Task: estimate the DFT (PBEsol) result for La2Zn2AlIn (Cm).
Answer: near-Fermi-level density of states (DOS, window half-width ≈ 0.4 eV) 0.633 states/eV per atom, modulus of rigidity (Hill average) 38.44 GPa, E_Hill 94.62 GPa, energy of mixing ΔE_mix (reference states: LaZnAl and LaZnIn, both in space group C2/m) 4.677 meV/atom, Poisson's ratio (Voigt–Reuss–Hill average) 0.231 and longitudinal sound speed in the polycrystalline material 4.100 km/s

Q: What does r²SCAN+D3(BJ) give for Nb1 Ru3 Si2 (P4/mmm) (remark: doubtful)?
A: The near-Fermi-level density of states (DOS, window half-width ≈ 0.4 eV) is 0.485 states/eV per atom.

Task: estimate the HSE06 hybrid DFT result for a neutral Mg-on-Ru antisite in B1 Ga2 Mg3 Ru3 (P6̄2m) (cell size N_atoms = 27).
Answer: near-Fermi-level density of states (DOS, window half-width ≈ 0.4 eV) 0.236 states/eV per atom

Q: What does r²SCAN+D3(BJ) give for Ga at the Sn position in Au1 Sn1 Zr6 (Pm3̄) (1 out of 4)?
A: The near-Fermi-level density of states (DOS, window half-width ≈ 0.4 eV) is 0.788 states/eV per atom.

Q: What does r²SCAN+D3(BJ)-ATM give for a neutral Cu vacancy in Ag4 Cu1 In3 (P3m1) (cell size N_atoms = 32) (remark: doubtful)?
A: The near-Fermi-level density of states (DOS, window half-width ≈ 0.4 eV) is 0.284 states/eV per atom.

Task: estimate the HSE06 hybrid DFT result for Mo at the Nb position (site 2 of 2) in C1 N4 Nb3 Ta2 (P6̄m2) (1 out of 12).
Answer: near-Fermi-level density of states (DOS, window half-width ≈ 0.4 eV) 0.182 states/eV per atom

Task: estimate the r2SCAN meta-GGA result for a neutral Cu vacancy in Cu1 I3 (P1̄) (cell size N_atoms = 32).
Answer: near-Fermi-level density of states (DOS, window half-width ≈ 0.4 eV) 0.559 states/eV per atom

Q: What does DFT (PBEsol) give for Zr at the La position in La1 Pd1 (Pnma) (x_Zr = 12.5%)?
A: The near-Fermi-level density of states (DOS, window half-width ≈ 0.4 eV) is 0.766 states/eV per atom.

Q: What does DFT (PBEsol) give for Cd at the In position (site 2 of 3) in Ag2 In5 (I4/mmm) (1 out of 25)?
A: The near-Fermi-level density of states (DOS, window half-width ≈ 0.4 eV) is 0.399 states/eV per atom.

Q: What does HSE06 hybrid DFT give for Al1 Ni4 Pd3 (Fmmm) (remark: doubtful)?
A: The near-Fermi-level density of states (DOS, window half-width ≈ 0.4 eV) is 0.360 states/eV per atom.

Q: What does r2SCAN meta-GGA give for a neutral Cu vacancy in Cu4 Hf1 Ir1 (F4̄3m) (cell size N_atoms = 24)?
A: The near-Fermi-level density of states (DOS, window half-width ≈ 0.4 eV) is 0.594 states/eV per atom.

Task: estimate the r2SCAN meta-GGA result for TiCr2 (Fd-3m).
Answer: near-Fermi-level density of states (DOS, window half-width ≈ 0.4 eV) 0.595 states/eV per atom

Q: What does DFT (PBEsol) give for P at the O position (6-fold site) in LTO La₂CuO₄ (1 out of 16)?
A: The near-Fermi-level density of states (DOS, window half-width ≈ 0.4 eV) is 0.144 states/eV per atom.

Q: What does OFR2 give for a neutral Ga vacancy in Ga1 Ir7 (Fm3̄m) (cell size N_atoms = 32) (remark: doubtful)?
A: The near-Fermi-level density of states (DOS, window half-width ≈ 0.4 eV) is 0.848 states/eV per atom.

Task: estimate the BEEF-vdW result for a neutral Ti-on-Nb antisite in C4 Nb4 Ti1 (I4/m) (cell size N_atoms = 36).
Answer: near-Fermi-level density of states (DOS, window half-width ≈ 0.4 eV) 0.420 states/eV per atom

Q: What does DFT (PBEsol) give for a neutral Bi vacancy in Bi4 Rh1 (C2/m) (cell size N_atoms = 30)?
A: The near-Fermi-level density of states (DOS, window half-width ≈ 0.4 eV) is 0.532 states/eV per atom.

Task: estimate the DFT (PBEsol) result for a neutral Nb vacancy in Nb1 O4 Sr2 (I4/mmm) (cell size N_atoms = 35).
Answer: near-Fermi-level density of states (DOS, window half-width ≈ 0.4 eV) 0.000 states/eV per atom

Q: What does r²SCAN-L give for Zr at the Ti position in O3 Ti2 (Immm) (x_Zr = 12.5%)?
A: The near-Fermi-level density of states (DOS, window half-width ≈ 0.4 eV) is 0.509 states/eV per atom.

Task: estimate the mBEEF result for Hg1 La1 Pd1 (P31m).
Answer: near-Fermi-level density of states (DOS, window half-width ≈ 0.4 eV) 0.679 states/eV per atom

Q: What does optPBE-vdW give for a neutral Sn-on-In antisite (site 1 of 2) in In2 Se4 Sn1 Y1 (P2/m) (cell size N_atoms = 32)?
A: The near-Fermi-level density of states (DOS, window half-width ≈ 0.4 eV) is 0.275 states/eV per atom.

Task: estimate the HSE06 hybrid DFT result for a neutral Ba vacancy (7-fold site) in Ba3MgAg3 (P-1) (28-atom cell).
Answer: near-Fermi-level density of states (DOS, window half-width ≈ 0.4 eV) 0.582 states/eV per atom

Q: What does HSE06 hybrid DFT give for a neutral C interstitial in Al3 Co2 Si1 (Fd3̄m) (cell size N_atoms = 24)?
A: The near-Fermi-level density of states (DOS, window half-width ≈ 0.4 eV) is 0.325 states/eV per atom.

Q: What does r²SCAN+rVV10 give for Al18 Ni3 Ta1 Ti2 (C2)?
A: The near-Fermi-level density of states (DOS, window half-width ≈ 0.4 eV) is 0.366 states/eV per atom.

Q: What does DFT-LDA give for Ti3B4 (Immm)?
A: The near-Fermi-level density of states (DOS, window half-width ≈ 0.4 eV) is 0.425 states/eV per atom.